- ThRh2Si2 (I4/mmm): DFT (LDA) electronic DOS in a window of about ±0.4 eV centered on the Fermi energy 0.549 states/eV per atom
- LiBeIrCu (F-43m): DFT-PBE electronic DOS in a window of about ±0.4 eV centered on the Fermi energy 0.261 states/eV per atom
- TiNbB2 (Amm2), neutral niobium vacancy defect, simulation box of 28 atoms: DFT-r2SCAN electronic DOS in a window of about ±0.4 eV centered on the Fermi energy 0.429 states/eV per atom
- L12 Cu3Ag: DFT (LDA) electronic DOS in a window of about ±0.4 eV centered on the Fermi energy 0.302 states/eV per atom
- L12 LaPb3: DFT-r2SCAN electronic DOS in a window of about ±0.4 eV centered on the Fermi energy 0.548 states/eV per atom
- MnFe2Ni9 (P4/mmm), Au substituting for Ni (site 2 of 4), 5.56% Au: DFT-PBEsol electronic DOS in a window of about ±0.4 eV centered on the Fermi energy 0.796 states/eV per atom, spin polarisation in the vicinity of the Fermi level -41.38 %, total spin magnetic moment of the cell 28.4 Bohr magnetons, largest single-site spin moment (m_max) 3.373 Bohr magnetons
- Ti3Mo3C2N4 (P3m1), O substituting for N (site 1 of 4), 25% O: r²SCAN+rVV10 electronic DOS in a window of about ±0.4 eV centered on the Fermi energy 0.490 states/eV per atom
- NbSe2, arsenic-for-selenium substitution in a sheet, with 12.5% arsenic and -0.75% equibiaxial strain in the sheet plane: DFT-PBE electronic DOS in a window of about ±0.4 eV centered on the Fermi energy 0.818 states/eV per atom
- FePdSi4 (R-3m): DFT-r2SCAN electronic DOS in a window of about ±0.4 eV centered on the Fermi energy 0.331 states/eV per atom
- FeCoPtNi (Pmmm), palladium-for-nickel substitution, 25% Pd substitution: DFT (LDA) electronic DOS in a window of about ±0.4 eV centered on the Fermi energy 0.898 states/eV per atom, spin polarisation in the vicinity of the Fermi level -40.34 %, total spin magnetic moment of the cell 21.75 Bohr magnetons, largest single-site spin moment (m_max) 2.883 Bohr magnetons
- HfTiSe2Te2 (P3m1), neutral antisite titanium on the hafnium sublattice, simulation box of 24 atoms: r²SCAN+rVV10 (remark: doubtful) electronic DOS in a window of about ±0.4 eV centered on the Fermi energy 0.262 states/eV per atom
- Ti4InC2Sb (P-6m2), neutral Ti-on-Sb antisite, 32-atom cell: DFT-PBE electronic DOS in a window of about ±0.4 eV centered on the Fermi energy 0.595 states/eV per atom